Simulation summary

Q: What does PBE+D3(BJ) give for HfGe2TiO8 [No. 25]?
A: The largest O–ligand distance in the first coordination shell is 2.249 Å.

Q: What does MACE-MPA-0 (machine-learned potential) give for Cs4PF [No. 31] (+1.5% (001) biaxial strain) (remark: doubtful: it relaxed to a cell whose proportions differ from the given one's by over 8%)?
A: The mean atomic volume is 50.8 Å^3/atom.

Q: What does PBE give for HfTi2N3 [P21/m]?
A: The mean atomic volume is 10.4 Å^3/atom.

Q: What does r²SCAN give for In2GaAlP4 [P-4m2] (-1% biaxial strain in the (001) plane)?
A: The direction-averaged hole mass mh (harmonic mean) is 0.245 m₀, the elastic strain energy is 1.758 meV/atom and the mean biaxial stress (tension positive) is -1.203 GPa.

Q: What does PBE give for Pt2GeSi [No. 25]?
A: The mass density is 11.72 g/cm³, the mean nearest-neighbour distance is 2.530 Å, the cell parameter a is 2.754 Å, the lattice parameter b is 3.816 Å, the unit-cell edge length c is 6.616 Å and the average of the 8 shortest interatomic distances from the Pt site is 2.643 Å.

Q: What does PET-OMat-S (machine-learned potential) give for TaVC2 [No. 156]?
A: The formation energy is -0.04 eV per atom.

As measured, unstrained MnNi3 (phase not stated) has an ordered moment of 3.2 μB (for Mn, ordered alloy, approximate, neutron diffraction and magnetization).
Q: What does PBE give for MnNi3 [Pm-3m] (on the lattice of MnPt3)?
A: The DOS near EF (about ±0.2 eV) is 0.979 states/eV per atom, the average Fermi velocity is 2.860 10⁵ m/s, the spin polarization around the Fermi energy is -51.91 % and the highest spin magnetic moment among all atomic sites is 3.599 μB.

Task: estimate the PBE result for MgZn3O4 [No. 26] (Pmc21 ordering, 33% unlike pairs).
Answer: energy relative to the Pmn21 ordering -1.054 meV/atom

Q: What does PBE give for Ru2GaP [No. 4]?
A: The first-shell ⟨d⟩ at the Ru site is 2.406 Å.

Task: estimate the PBE result for Li2Pt5Zn5 [Cmm2] (-1% biaxial strain in the (001) plane).
Answer: DOS near EF (about ±0.4 eV) 0.341 states/eV per atom

Q: What does SevenNet-l3i5 (machine-learned potential) give for InCuSe [No. 67]?
A: The lowest Γ-point phonon frequency excluding acoustic modes (imaginary reported as negative) is -26.86 cm^-1.

In the lab, TiO2 (anatase, I41/amd) shows a smallest direct gap of 3.5 eV.
Q: What does GFN1-xTB (tight binding) give for TiO2 [No. 154]?
A: The calculated minimum vertical band gap is 3.198 eV.

Task: estimate the r²SCAN result for δ-HfN (+1.5% (001) biaxial strain).
Answer: DOS near EF (about ±0.2 eV) 0.299 states/eV per atom, average Fermi velocity 10.94 10⁵ m/s and mean biaxial stress (tension positive) 9.409 GPa

Task: estimate the PET-OMat-S (machine-learned potential) result for TaW2N3 [No. 155].
Answer: C44 135.4 GPa, Voigt-Reuss-Hill Poisson ratio ν_VRH 0.293, polycrystalline longitudinal sound velocity 6.059 km/s, polycrystalline transverse sound velocity 3.278 km/s and Debye characteristic temperature from elastic data 496.0 K

Task: estimate the GFN1-xTB (tight binding) result for WSSe [No. 164] (+2% (0001) biaxial strain).
Answer: mean atomic volume 18.5 Å^3/atom

Q: What does PBE give for B20 MnSi [P213] (+1% biaxial strain in the (001) plane, other dimensions held)?
A: The mean nearest-neighbour distance is 2.299 Å, the shortest Mn–neighbor distance in the first coordination shell is 2.299 Å and the largest Mn–ligand distance in the first coordination shell is 2.802 Å.